We ran LAK on As2SSe2 in R-3m (+1.2% uniaxial strain along [11-20]) and found that its calculated band gap is 0.78 eV. In experiments on unstrained As2SSe2 (amorphous), the optical gap is 1.94 eV.